β-mercury tetraborate, Ga_Hg center, site fraction 1/4 by HSE06 -> substitution energy -1.39 eV